r2SCAN meta-GGA predicts that SrO3 in Aea2 has a vibrational contribution to the free energy at 50 K of 61 meV/atom, a vibrational contribution to the free energy at 100 K of 58 meV/atom, a vibrational contribution to the free energy at 200 K of 45 meV/atom, a vibrational contribution to the free energy at 298 K of 24 meV/atom, a vibrational contribution to the free energy at 600 K of -78 meV/atom and a vibrational contribution to the free energy at 1000 K of -269 meV/atom.
r2SCAN+rVV10 gives MnCoSe2 in P-4m2 a vibrational contribution to the free energy at 50 K of 27 meV/atom, a vibrational contribution to the free energy at 100 K of 22 meV/atom, a vibrational contribution to the free energy at 200 K of 0.0 meV/atom, a vibrational contribution to the free energy at 298 K of -34 meV/atom, a vibrational contribution to the free energy at 600 K of -179 meV/atom and a vibrational contribution to the free energy at 1000 K of -432 meV/atom.
r2SCAN meta-GGA predicts that SrCuO4 in P-1 has a vibrational contribution to the free energy at 50 K of 65 meV/atom, a vibrational contribution to the free energy at 100 K of 63 meV/atom, a vibrational contribution to the free energy at 200 K of 51 meV/atom, a vibrational contribution to the free energy at 298 K of 32 meV/atom, a vibrational contribution to the free energy at 600 K of -63 meV/atom and a vibrational contribution to the free energy at 1000 K of -244 meV/atom.
r2SCAN+U predicts that Ge2V2O7 in C2/c has a vibrational contribution to the free energy at 50 K of 76 meV/atom, a vibrational contribution to the free energy at 100 K of 75 meV/atom, a vibrational contribution to the free energy at 200 K of 66 meV/atom, a vibrational contribution to the free energy at 298 K of 51 meV/atom, a vibrational contribution to the free energy at 600 K of -30 meV/atom and a vibrational contribution to the free energy at 1000 K of -191 meV/atom.
r2SCAN meta-GGA gives VCrMnSe4 in Cm a vibrational contribution to the free energy at 50 K of 29 meV/atom, a vibrational contribution to the free energy at 100 K of 25 meV/atom, a vibrational contribution to the free energy at 200 K of 6 meV/atom, a vibrational contribution to the free energy at 298 K of -25 meV/atom, a vibrational contribution to the free energy at 600 K of -161 meV/atom and a vibrational contribution to the free energy at 1000 K of -402 meV/atom.
r2SCAN meta-GGA predicts that CrLaOS2 in Pnma has a vibrational contribution to the free energy at 50 K of 47 meV/atom, a vibrational contribution to the free energy at 100 K of 45 meV/atom, a vibrational contribution to the free energy at 200 K of 33 meV/atom, a vibrational contribution to the free energy at 298 K of 11 meV/atom, a vibrational contribution to the free energy at 600 K of -95 meV/atom and a vibrational contribution to the free energy at 1000 K of -293 meV/atom.
r2SCAN meta-GGA gives PbBa2O3 in P-1 a vibrational contribution to the free energy at 50 K of 36 meV/atom, a vibrational contribution to the free energy at 100 K of 31 meV/atom, a vibrational contribution to the free energy at 200 K of 11 meV/atom, a vibrational contribution to the free energy at 298 K of -20 meV/atom, a vibrational contribution to the free energy at 600 K of -155 meV/atom and a vibrational contribution to the free energy at 1000 K of -392 meV/atom.
r2SCAN meta-GGA gives Ca3AlN3 in Cmce a vibrational contribution to the free energy at 50 K of 62 meV/atom, a vibrational contribution to the free energy at 100 K of 61 meV/atom, a vibrational contribution to the free energy at 200 K of 52 meV/atom, a vibrational contribution to the free energy at 298 K of 36 meV/atom, a vibrational contribution to the free energy at 600 K of -52 meV/atom and a vibrational contribution to the free energy at 1000 K of -224 meV/atom.
r2SCAN+U gives Ti4CaO8 in P-1 a vibrational contribution to the free energy at 50 K of 70 meV/atom, a vibrational contribution to the free energy at 100 K of 69 meV/atom, a vibrational contribution to the free energy at 200 K of 62 meV/atom, a vibrational contribution to the free energy at 298 K of 48 meV/atom, a vibrational contribution to the free energy at 600 K of -30 meV/atom and a vibrational contribution to the free energy at 1000 K of -189 meV/atom.
r2SCAN meta-GGA gives CdZnS2 in Pna21 a vibrational contribution to the free energy at 50 K of 35 meV/atom, a vibrational contribution to the free energy at 100 K of 31 meV/atom, a vibrational contribution to the free energy at 200 K of 12 meV/atom, a vibrational contribution to the free energy at 298 K of -17 meV/atom, a vibrational contribution to the free energy at 600 K of -149 meV/atom and a vibrational contribution to the free energy at 1000 K of -382 meV/atom.
r2SCAN meta-GGA predicts that Sn2CaSrO6 in Pmn21 has a vibrational contribution to the free energy at 50 K of 60 meV/atom, a vibrational contribution to the free energy at 100 K of 59 meV/atom, a vibrational contribution to the free energy at 200 K of 49 meV/atom, a vibrational contribution to the free energy at 298 K of 31 meV/atom, a vibrational contribution to the free energy at 600 K of -60 meV/atom and a vibrational contribution to the free energy at 1000 K of -238 meV/atom.
r2SCAN meta-GGA predicts that Ba2Sc2B4O11 in C2/c has a vibrational contribution to the free energy at 50 K of 94 meV/atom, a vibrational contribution to the free energy at 100 K of 92 meV/atom, a vibrational contribution to the free energy at 200 K of 83 meV/atom, a vibrational contribution to the free energy at 298 K of 68 meV/atom, a vibrational contribution to the free energy at 600 K of -10 meV/atom and a vibrational contribution to the free energy at 1000 K of -164 meV/atom.
r2SCAN meta-GGA predicts that In2Li2SiS6 in Cc has a vibrational contribution to the free energy at 50 K of 44 meV/atom, a vibrational contribution to the free energy at 100 K of 41 meV/atom, a vibrational contribution to the free energy at 200 K of 25 meV/atom, a vibrational contribution to the free energy at 298 K of 1 meV/atom, a vibrational contribution to the free energy at 600 K of -116 meV/atom and a vibrational contribution to the free energy at 1000 K of -328 meV/atom.
r2SCAN+rVV10 gives PTeSe3 in P21/c a vibrational contribution to the free energy at 50 K of 29 meV/atom, a vibrational contribution to the free energy at 100 K of 21 meV/atom, a vibrational contribution to the free energy at 200 K of -6 meV/atom, a vibrational contribution to the free energy at 298 K of -43 meV/atom, a vibrational contribution to the free energy at 600 K of -201 meV/atom and a vibrational contribution to the free energy at 1000 K of -469 meV/atom.
r2SCAN meta-GGA gives Mg2Ca2As2O in I4/mmm a vibrational contribution to the free energy at 50 K of 41 meV/atom, a vibrational contribution to the free energy at 100 K of 39 meV/atom, a vibrational contribution to the free energy at 200 K of 25 meV/atom, a vibrational contribution to the free energy at 298 K of 2 meV/atom, a vibrational contribution to the free energy at 600 K of -112 meV/atom and a vibrational contribution to the free energy at 1000 K of -321 meV/atom.
r2SCAN+U predicts that HfPtNiO6 in P42nm has a vibrational contribution to the free energy at 50 K of 67 meV/atom, a vibrational contribution to the free energy at 100 K of 65 meV/atom, a vibrational contribution to the free energy at 200 K of 56 meV/atom, a vibrational contribution to the free energy at 298 K of 39 meV/atom, a vibrational contribution to the free energy at 600 K of -47 meV/atom and a vibrational contribution to the free energy at 1000 K of -217 meV/atom.